Simulation summary

formula  symmetry  functional  volume [Å³ per atom]
OsCa2H6  Fm-3m, #225  DFT (r2SCAN)  10.4